We ran r²SCAN + SOC on BiAlS3 in P21/c and found that its equilibrium electron-hole pair density of the undoped crystal at 900 K is 3.9e+15 per cm³.